Simulation summary

Calculations on (100) cleavage through a layer of substitutional Ru on Cu sites in cubic Cu (Fm-3m, no. 225) (Γ_Ru = 3.92 nm⁻² (1 per 4 primitive 2D cells), cell charge q = 0, cleaved between atomic planes spaced by 1.79 Å) with r²SCAN+rVV10 on r²SCAN geometries (remark: not checked against measurements) yield a rigid ΔW_sep per Ru atom (doped minus pure crystal) of 0.56 eV, a σ_max of the rigid traction–separation curve (estimated at the r²SCAN peak position) of 27.9 GPa and an estimated change in peak cohesive stress (σ_max − σ_max,pure)/σ_max,pure at the r2SCAN peak-traction opening of 10.4 %.